Simulation summary

We ran r2SCAN+rVV10 shifted to the HSE06 gap on SrHTe [R3m] and found that its absorption threshold for vertical transitions at α = 1 μm⁻¹ is 3.61 eV, its computed absorption onset relative to the band gap is 0.53 eV, its absorption threshold for vertical transitions at α = 10 μm⁻¹ is 3.69 eV, its absorption coefficient at 589 nm from direct transitions is 0.00 per μm and its ideal solar cell efficiency for a 0.5 μm thick absorber with direct absorption only is 0.8 %. We ran r2SCAN+rVV10 on Cu₃GeTe₄ [I4̄2m] and found that its shortest Cu–Te distance is 2.53 Å and its shortest Ge–Te distance is 2.63 Å. When Zr₃Ni₄Si₄ [Immm] is calculated with r2SCAN meta-GGA, the shear modulus G is 117 GPa, the elastic modulus (E) is 289 GPa, the transverse contraction ratio is 0.23, the ρ is 6.62 g cm⁻³, the bulk modulus B is 181 GPa and the elastic anisotropy (universal index) is 0.07. When Sc₃Hf₃TiN₈ [R3̄m] is calculated with r2SCAN meta-GGA, the bare conduction-electron plasma energy Ep is 3.82 eV, the lowest plasmon energy is 14.29 eV, the solar absorptance of an opaque sample is 66 %, the visible light transmission (VLT) through a 10 nm film is 76 %, the energy width ΔE of the hyperbolic window is 0.00 eV and the average interband contribution to Im(ε) in the 800–2500 nm range is 0.78. When Pd₈AgGa₂ [C2/m] is calculated with r2SCAN meta-GGA, the bare conduction-electron plasma energy Ep is 5.10 eV, the lowest unscreened intraband plasma energy over electric-field directions is 4.51 eV, the −Re(ε)/Im(ε) at a wavelength of 633 nm is 0.42, the solar absorptance of an opaque sample is 34 %, the visible light transmission (VLT) through a 10 nm film is 27 % and the energy width ΔE of the hyperbolic window is 0.00 eV. We ran r2SCAN+rVV10 on YHBr₂ [R3m] and found that its yttrium electric field gradient (Vzz) is 4.59 ×10²¹ V/m², its electric field gradient asymmetry η at the yttrium nucleus is 0.00, its hydrogen electric field gradient (Vzz) is -0.49 ×10²¹ V/m², its electric field gradient asymmetry η at the hydrogen nucleus is 0.00, its unsigned quadrupole coupling constant (QCC) of H is 0.034 MHz and its position of the highest-frequency peak in the hydrogen NQR spectrum is 0.026 MHz. When Ba₆Ag₅Sn [Immm] is calculated with r2SCAN meta-GGA, the interband ε2 at 0.5 eV is 33, the interband ε2 at 0.75 eV is 32, the interband ε2 at 1 eV is 27, the interband ε2 at 1.25 eV is 16, the interband ε2 at 1.5 eV is 11 and the interband ε2 at 2 eV is 6.8. When CaLaAl [P63/mmc] is calculated with r2SCAN meta-GGA, the bare plasma frequency ωpl is 0.93 eV, the root-mean-square Fermi velocity is 2.58 ×10⁵ m/s, the electrical resistivity times electron MFP is 162 ×10⁻¹⁶ Ω m², the smallest intraband plasma frequency is 0.67 eV, the maximum plasma frequency is 1.29 eV and the resistivity scaling figure of merit ρλ for the best axis is 88.2 ×10⁻¹⁶ Ω m². We ran r2SCAN meta-GGA on ScZr₂Ru₅Si₂ [P4/mbm] and found that its unsigned quadrupole coupling constant (QCC) of Zr is 17.7 MHz, its position of the highest-frequency peak in the zirconium NQR spectrum is 4.78 MHz, its silicon electric field gradient (Vzz) is 0.82 ×10²¹ V/m² and its electric field gradient asymmetry η at the silicon nucleus is 0.12. We ran r2SCAN meta-GGA on Ce₂PtP₂O [C2/m] and found that its N(EF) with SOC is 1.00 per eV per atom. When Fe₂ScTiO₆ [R3] is calculated with r2SCAN+U, the E above hull is 41 meV/atom and the ρ is 4.66 g cm⁻³. We ran r2SCAN meta-GGA on Sr₂IrCuC [P4/mmm] and found that its interband ε2 at 0.5 eV is 7.7, its interband ε2 at 0.75 eV is 3.6, its interband ε2 at 1 eV is 6.2, its interband ε2 at 1.25 eV is 14, its interband ε2 at 1.5 eV is 18 and its interband ε2 at 2 eV is 14. We ran r2SCAN meta-GGA on SrPd₅Si₂ [Immm] and found that its Re εr at 633 nm wavelength is -4.5 and its imaginary part of the dielectric function at 633 nm is 17. When La2CoGa [P21/m] is calculated with r2SCAN meta-GGA, the La 5d contribution to N(EF) in states per eV per La atom is 0.93, the La 4f contribution to N(EF) in states per eV per La atom is 0.11, the Co 3d contribution to N(EF) in states per eV per Co atom is 0.56, the Ga 4s contribution to N(EF) in states per eV per Ga atom is 0.045 and the Ga 4p contribution to N(EF) in states per eV per Ga atom is 0.51. We ran r2SCAN meta-GGA on VCo₄Al₅ [P4/mmm] and found that its V/N is 12.1 Å³ per atom. When Ti₂PdGe₂ [C2/m] is calculated with r2SCAN meta-GGA, the per-atom electron population of the occupied Ti(3d) states is 2.9, the barycentre of the filled part of the Ti 3d band referenced to the Fermi energy is -1.70 eV, the per-atom electron population of the occupied Pd(4d) states is 9.2, the barycentre of the filled part of the Pd 4d band referenced to the Fermi energy is -4.15 eV, the per-atom electron population of the occupied Ge(4s) states is 1.4 and the barycentre of the filled part of the Ge 4s band referenced to the Fermi energy is -9.52 eV.